Task: estimate the ωB97M-V with measured sublimation enthalpies result for the reaction Ru(Me-amd)2(CO)2(g) + 4 H2O(g) → Ru(s) + 4 HCN(g) + 6 CO(g) + 11 H2(g) (Me-amd: N,N'-dimethylacetamidinate) (remark: this method missed its lab check).
Answer: ΔH_rxn(298 K) 11.60 eV

Task: estimate the ωB97M-V with measured sublimation enthalpies result for the reaction W((CH3)3CN)2(N(CH3)2)2(g) + 12 HCOOH(g) → W(s) + 24 CO(g) + 27 H2(g) + 2 N2(g) (remark: this method missed its lab check).
Answer: ΔH_rxn(298 K) 22.70 eV

Task: estimate the CCSD(T) with measured sublimation enthalpies result for the reaction Rh(C2H4)2Cp(g) + 5 HCOOH(g) → Rh(s) + 2 C2H4(g) + 10 CO(g) + 15/2 H2(g).
Answer: ΔH_rxn(298 K) 6.71 eV

Q: What does ωB97M(2) with measured sublimation enthalpies and rev-vdW-DF2's formation energy of the solid give for the reaction 31 Ni(CH2CHCH2)2(g) + 6 Si2Cl6(g) + 18 H2(g) → Ni31Si12(s) + 31 CH3CHCH2(g) + 31 CH2CCH2(g) + 36 HCl(g) (remark: the same calculation in ωB97M-V missed its lab check)?
A: The ΔH_rxn(298 K) is 45.33 eV.

Q: What does ωB97M-V with measured sublimation enthalpies give for the reaction Co(iPr-amd)2(g) + 2 Al(CH3)3(g) → Co(s) + 2 Al(iPr-amd)(CH3)2(g) + 1/2 CH3CH2CH3(g) + 1/2 CH4(g) (iPr-amd: N,N'-diisopropylacetamidinate) (remark: this method missed its lab check)?
A: The ΔH_rxn(298 K) is -4.71 eV.

Task: estimate the ωB97M-V with measured sublimation enthalpies result for the reaction MoCp2Cl2(g) + 5/4 H2O(g) → Mo(s) + 7/4 CpH(g) + 5/4 CO(g) + 2 HCl(g) (remark: this method missed its lab check).
Answer: ΔH_rxn(298 K) 1.85 eV

Q: What does ωB97M-V with measured sublimation enthalpies give for the reaction Ir(CH2CHCHCH2)Cp(g) + 31/10 N2H4(g) → Ir(s) + 31/5 HCN(g) + 3 H2(g) + 14/5 CH4(g) (remark: this method missed its lab check)?
A: The ΔH_rxn(298 K) is 1.17 eV.

Q: What does ωB97M-V with measured sublimation enthalpies and rev-vdW-DF2's formation energy of the solid give for the reaction of gaseous MoO2Cl2 with 10 SiHCl3(g) to give solid MoSi2, 8 SiCl4(g), 3 H2(g) and 2 H2O(g) (remark: this method missed its lab check)?
A: The ΔH_rxn(298 K) is -4.17 eV.

Q: What does ωB97M-V with measured sublimation enthalpies give for the reaction Cu(hfac)(vtms)(g) + 11/2 H2O2(g) → Cu(s) + vtms(g) + 5 CO2(g) + 3 H2O(g) + 6 HF(g) (hfac: hexafluoroacetylacetonate, vtms: vinyltrimethylsilane, SiC5H12) (remark: this method missed its lab check)?
A: The ΔH_rxn(298 K) is -19.82 eV.

Task: estimate the CCSD(T) with measured sublimation enthalpies and rev-vdW-DF2's formation energy of the solid result for the reaction 2 Ni(tmeda)Cl2(g) + 7 Al(C2H5)3(g) → Ni2Al3(s) + 4 Al(C2H5)2Cl(g) + 2 tmeda(g) + 13 C2H4(g) + 13/2 H2(g) (tmeda: tetramethylethylenediamine).
Answer: ΔH_rxn(298 K) 4.81 eV

Task: estimate the CCSD(T) with measured sublimation enthalpies and rev-vdW-DF2's formation energy of the solid result for the reaction 5 TiI4(g) + 29/3 SiH3CH3(g) → Ti5Si3(s) + 20/3 SiI3CH3(g) + 13 H2(g) + 3 CH4(g).
Answer: ΔH_rxn(298 K) -1.87 eV

Q: What does ωB97M-V with measured sublimation enthalpies give for the Pt(CH3)2(CO)2/H2O2 process for Pt, Pt(CH3)2(CO)2(g) + 7 H2O2(g) → Pt(s) + 2 CO2(g) + 2 CO(g) + 10 H2O(g) (remark: this method missed its lab check)?
A: The ΔH_rxn(298 K) is -23.26 eV.

Q: What does ωB97M(2) with measured sublimation enthalpies and rev-vdW-DF2's formation energy of the solid give for the net reaction ScI3 (gas) + 5/2 SiH2Cl2 (gas) ⟶ ScSi (solid) + 3/2 SiI2 (gas) + 5 HCl (gas) (remark: the same calculation in ωB97M-V missed its lab check)?
A: The ΔH_rxn(298 K) is 6.15 eV.

Q: What does CCSD(T) with measured sublimation enthalpies and rev-vdW-DF2's formation energy of the solid give for the reaction of TiI4(g) with 2 SiH3N(CH3)2(g) to give TiSi(s), SiI4(g), 2 HN(CH3)2(g) and 2 H2(g)?
A: The ΔH_rxn(298 K) is 0.34 eV.

Task: estimate the CCSD(T) with measured sublimation enthalpies and rev-vdW-DF2's formation energy of the solid result for the reaction RuCp2(g) + 17/7 Al(CH3)3(g) → RuAl(s) + 10/7 Al(CH3)2Cp(g) + CpH(g) + 1/2 H2(g) + 16/7 CH4(g).
Answer: ΔH_rxn(298 K) -1.42 eV

Task: estimate the ωB97M(2) with measured sublimation enthalpies and rev-vdW-DF2's formation energy of the solid result for the reaction Co(acac)3(g) + 1/3 Si3H8(g) → CoSi(s) + 9/2 C2H4(g) + 6 CO(g) + 17/6 H2(g) (acac: acetylacetonate) (remark: the same calculation in ωB97M-V missed its lab check).
Answer: ΔH_rxn(298 K) 6.92 eV

Task: estimate the ωB97M-V with measured sublimation enthalpies and rev-vdW-DF2's formation energy of the solid result for the reaction Co(acac)3(g) + 3/2 Al(CH3)2Cl(g) → CoAl(s) + 1/2 AlCl3(g) + 9/2 C2H4(g) + 6 CO(g) + 3 CH4(g) (acac: acetylacetonate) (remark: this method missed its lab check).
Answer: ΔH_rxn(298 K) 5.08 eV

Task: estimate the ωB97M-V with measured sublimation enthalpies and rev-vdW-DF2's formation energy of the solid result for the reaction 1/2 [CoCl2]2(g) + 5/4 Si2H6(g) → CoSi2(s) + 1/2 SiCl4(g) + 15/4 H2(g) (remark: this method missed its lab check).
Answer: ΔH_rxn(298 K) -3.82 eV

Task: estimate the ωB97M-V with measured sublimation enthalpies result for the reaction NiCp(NO)(g) + 5/2 H2(g) → Ni(s) + 5/2 C2H4(g) + NO(g) (remark: this method missed its lab check).
Answer: ΔH_rxn(298 K) -0.64 eV

Task: estimate the ωB97M(2) with measured sublimation enthalpies and rev-vdW-DF2's formation energy of the solid result for the reaction TiI4(g) + 5 SiH4(g) → TiSi2(s) + 3 SiH3I(g) + 11/2 H2(g) + 1/2 I2(g) (remark: the same calculation in ωB97M-V missed its lab check).
Answer: ΔH_rxn(298 K) 0.26 eV

Task: estimate the ωB97M-V with measured sublimation enthalpies and rev-vdW-DF2's formation energy of the solid result for the reaction 13 Al(CH3CH(CH2)CH3)3(g) + 2 IrF6(g) → Ir2Al9(s) + 4 AlF3(g) + 39 CH3C(CH2)CH3(g) + 39/2 H2(g) (remark: this method missed its lab check).
Answer: ΔH_rxn(298 K) -8.83 eV

Task: estimate the ωB97M-V with measured sublimation enthalpies and rev-vdW-DF2's formation energy of the solid result for the reaction Ta((CH3)3CN)(N(CH3)2)3(g) + 3 [Al(CH3)2Cl]2(g) → Al3Ta(s) + 3 Al(CH3)Cl2(g) + CH3C(CH2)CH3(g) + 3 CH3NCH2(g) + 5/4 C2H4(g) + HCN(g) + 3/2 H2(g) + 11/2 CH4(g) (remark: this method missed its lab check).
Answer: ΔH_rxn(298 K) 8.03 eV